Calculated properties

| Compound | Symmetry | Functional | Result |
|---|---|---|---|
| RuCo₃Ge₂Si₂ | Cm, monoclinic | DFT-PBE | near-Fermi-level density of states (DOS, window half-width ≈ 0.2 eV) 0.620 states/eV per atom |
| Sc₂Sb₂SeTe₅ | Pm, monoclinic | DFT-PBE | mean bond length between the Sc site and its 6 nearest neighbours 2.916 Å |